First-principles data

With LAK on r2SCAN geometries, we obtain for a Zn atom (bonded to 4 O; 3.35 Å from the defect) at an O vacancy holding one H (charge -1; as H on metal; the missing O was bonded to 3 Ga; nearest metals Ga at 1.9 Å, Ga at 2.4 Å, Ga at 2.5 Å, Ga at 2.7 Å and Zn at 3.4 Å) in InGaZnO₄ quenched into the amorphous state at 3 K ps⁻¹ (remark: such values missed their lab check; a learned potential made the glass; it may ionize in a larger cell; metals trap two of the electrons, and in HSE06 such forms are almost never as stable as charge +1) a quadrupole coupling C_Q of ⁶⁷Zn of 15.8 MHz.